Simulation summary

According to MS-PBEl, CsRbAg2Te2 [P-3m1] has a directionally averaged hole effective mass (harmonic mean) of 0.142 m_0.
At the DFT-PBEsol level, MnSTe [F-43m] shows a calculated energy gap of 0.00 eV.
At the r2SCAN+D3(BJ) level, monoclinic niobium(IV) telluride [C2/m] shows a DOS near EF (about ±0.4 eV) of 0.391 states/eV per atom.
According to HSE03, BiAuOSe [Cmme] (on the lattice of YAuOSe) has a calculated energy gap of 0.22 eV.
At the SevenNet-0 (machine-learned potential) level, TlPO4 [I-4] (remark: doubtful: it relaxed to a cell whose proportions differ from the given one's by over 8%) shows an elastic tensor component C44 of 9.53 GPa, a νH of 0.289, a longitudinal sound velocity vl (polycrystalline) of 2.450 km s⁻¹, a polycrystalline shear wave velocity of 1.335 km s⁻¹ and an elastic Debye temperature θD of 166.3 K.
At the DFT-PBEsol level, TlKRb2I4 [P2/m] (remark: without LO-TO splitting) shows a highest-frequency Γ mode without LO–TO splitting of 108 1/cm.
At the DFT (LDA) level, PbLaSOCl [Pm] (remark: doubtful: it includes the strain energy of another functional's geometry) shows an enthalpy of formation of -2.07 eV per atom.
At the PET-MAD-S 1.6 (machine-learned potential) level, Na2KSbSe3S [Cm] shows a cell volume per atom of 28.0 Å3/atom.
According to r2SCAN+rVV10, ZrSr6O8 [Fm-3m] has a calculated energy gap of 4.17 eV.
At the DFT-PBEsol level, BiLi2SbSe4 [P2/m] shows a polycrystalline shear wave velocity of 2.066 km s⁻¹ and an elastic Debye temperature θD of 240.5 K.
At the DFT-HSE06 level, rocksalt yttrium(III) nitride (+1% biaxial strain in the (001) plane) (remark: without LO-TO splitting) shows a highest-frequency Γ mode without LO–TO splitting of 234 1/cm.
According to DFT (LDA), GaHg2AgS4 [I-42m] has a Hill-averaged shear modulus GH of 18.83 GPa, a Young's modulus (Voigt–Reuss–Hill average) of 51.91 GPa, an elastic tensor component C11 of 87.28 GPa, an elastic tensor component C12 of 65.34 GPa, an elastic tensor component C13 of 63.38 GPa and an elastic tensor component C33 of 82.88 GPa.
According to DFT-HSE06, ZrBi2SrO6 [R-3] has a calculated Eg (direct) of 3.915 eV.
According to DFT-r2SCAN, Mn2Co3RuSn2 [Fmmm] has a cell volume per atom of 13.9 Å3/atom.
At the DFT-PBEsol level, Ga2Cu2ZrY [P-6m2] shows a DOS near EF (about ±0.2 eV) of 0.752 states/eV per atom, a Hill-averaged shear modulus GH of 58.24 GPa, a Young's modulus (Voigt–Reuss–Hill average) of 147.6 GPa, an elastic tensor component C11 of 210.9 GPa, an elastic tensor component C12 of 63.93 GPa and an elastic tensor component C13 of 75.16 GPa.
According to DFT-PBEsol, AgPtZn2 [Pmmm] has a DOS near EF (about ±0.2 eV) of 0.307 states/eV per atom, a mean Fermi velocity ⟨vF⟩ of 9.307 10⁵ m/s, a Hill-averaged shear modulus GH of 43.91 GPa, a Young's modulus (Voigt–Reuss–Hill average) of 119.9 GPa, a Drude plasma energy ħω_p averaged over directions of 7.541 eV and a direction-averaged resistivity scaling figure of merit (ρ0λ) of 9.436 10⁻¹⁶ Ω m².
According to DFT-r2SCAN, Al2Mo [P2/m] has a density of 5.439 g/cm^3, an average nearest-neighbor distance of 2.650 Å, a unit-cell parameter a of 4.905 Å, a b-axis length of 2.752 Å, a unit-cell edge length c of 6.790 Å and an angle between the a and c axes of the conventional cell of 92.94 deg.
According to DFT-PBEsol, Co2RuGeSi2 [P4mm] has a magnetic moment of 0.13 μB per atom.
According to OFR2, Pt2WNb [Pmmm] has an enthalpy of formation of -0.43 eV per atom.
At the DFT-r2SCAN level, Mo3Nb5 [P4/mmm] (-2% biaxial strain in the (100) plane) shows a lowest zone-centre optic mode frequency (negative when imaginary) of 50.76 1/cm.
According to HSEsol, Ni2Sc3Hf [Fmm2] (remark: without LO-TO splitting) has a highest-frequency Γ mode without LO–TO splitting of 227 1/cm.
At the vdW-DF2 level, Ge2LaNbO6 [R3] (remark: doubtful: it relaxed to a cell whose proportions differ from the given one's by over 8%) shows an electron effective mass of 1.96 m_0.
At the DFT-r2SCAN level, ordered Mg0.5Cd0.5Se [Cm] shows a mean separation ⟨d⟩ between cadmium and its 4 closest neighbors of 2.654 Å and a mean separation ⟨d⟩ between magnesium and its 4 closest neighbors of 2.578 Å.
According to DFT-PBEsol, Cs2ZnGeTe4 [I-42m] has an electron effective mass of 0.37 m_0.